DFT results

Calculations on Cd5BeS5Se in Cm with PBEsol yield an E_form of -0.63 eV per atom.
Calculations on Ti2WGe2 in P4/mbm with optB88-vdW yield an E_form of -0.43 eV per atom.
With PBEsol, we obtain for CaPbC2O6 in R-3 an E_form of -1.88 eV per atom.
Calculations on WAlO4 in P21/c with r²SCAN yield an E_form of -2.59 eV per atom.
With TPSS, we obtain for SnSi7C2Ge6 in R3m (remark: doubtful: it includes the strain energy of another functional's geometry) an E_form of 0.25 eV per atom.
With HSE06, we obtain for UAsS in I4/mmm (remark: doubtful: it includes the strain energy of another functional's geometry) an E_form of -1.51 eV per atom.
Calculations on HfTi3Ge4 in Pmmm with r²SCAN yield an E_form of -0.48 eV per atom.
With r²SCAN, we obtain for CuAg in P21/m an E_form of 0.13 eV per atom.
With SevenNet-l3i5 (machine-learned potential), we obtain for Li3SbS4 in I4/mmm an E_form of -0.75 eV per atom.
With r²SCAN, we obtain for HfZrTiO6 in I4mm an E_form of -3.53 eV per atom.
With r²SCAN, we obtain for Li2CdGeSe2Te2 in Ama2 an E_form of -0.63 eV per atom.
Calculations on MgAu2F12 in P-4m2 with rev-vdW-DF2 yield an E_form of -1.36 eV per atom.
Calculations on Hf2SnSe3Te3 in P3m1 with HSE06+D3(BJ) (remark: doubtful: it includes the strain energy of another functional's geometry) yield an E_form of -0.93 eV per atom.
Calculations on Zr6FeCd5 in Immm with GAM (remark: doubtful: it includes the strain energy of another functional's geometry) yield an E_form of 0.12 eV per atom.
With r²SCAN, we obtain for C7Si in P-4m2 an E_form of 0.30 eV per atom.
With BEEF-vdW, we obtain for TaVAl6 in Amm2 (remark: doubtful: it includes the strain energy of another functional's geometry) an E_form of -0.31 eV per atom.
With PET-OMat-S (machine-learned potential), we obtain for Ca2PtZn2 in Immm an E_form of -0.58 eV per atom.
With LAK, we obtain for In3AlGa2P3Sb3 in P31m (remark: doubtful: it includes the strain energy of another functional's geometry) an E_form of -0.36 eV per atom.
Calculations on Ti3MoCo2Cu2 in P4mm with LDA (remark: doubtful: it includes the strain energy of another functional's geometry) yield an E_form of -0.15 eV per atom.
Calculations on C4F6 in R-3m with OFR2 (remark: doubtful: it includes the strain energy of another functional's geometry) yield an E_form of -1.01 eV per atom.
Calculations on Zr4VC3N2 in R-3m with PBEsol yield an E_form of -1.26 eV per atom.
Calculations on Sn2HgZnS4 in R3m with PBEsol yield an E_form of -0.31 eV per atom.
With r²SCAN, we obtain for HgSiSbAs in I212121 an E_form of 0.06 eV per atom.
Calculations on Sr2Ir2Al7Cd in P2/m with r²SCAN yield an E_form of -0.52 eV per atom.
With r²SCAN, we obtain for Nb6FePd in Pm-3 an E_form of -0.03 eV per atom.
With AM05, we obtain for LiBa4Nb3O12 in Im-3m (remark: doubtful: it includes the strain energy of another functional's geometry) an E_form of -2.82 eV per atom.
With r²SCAN, we obtain for Nb3TiB2Sn2 in P3m1 an E_form of -0.51 eV per atom.
With HSE06, we obtain for ScSbY2O6 in R3 (remark: doubtful: it includes the strain energy of another functional's geometry) an E_form of -3.03 eV per atom.
With AM05, we obtain for U2W in I4/mmm (remark: doubtful: it includes the strain energy of another functional's geometry) an E_form of 0.24 eV per atom.
Calculations on ZrTi2Se6 in C2/m with MS0 (remark: doubtful: it includes the strain energy of another functional's geometry) yield an E_form of -1.25 eV per atom.
Calculations on Mg2GdAg in I4/mmm with PBEsol yield an E_form of -0.10 eV per atom.
With r²SCAN, we obtain for Sn5S7 in P-3m1 (remark: doubtful: it includes the strain energy of another functional's geometry) an E_form of -0.42 eV per atom.